| compound | space group | functional | superconducting Tc for a Coulomb pseudopotential of 0.10 [K] | superconducting Tc for a Coulomb pseudopotential of 0.16 [K] |
|---|---|---|---|---|
| In3BiTe2 | No. 139 | PBEsol + SOC | 1.8 | 0.78 |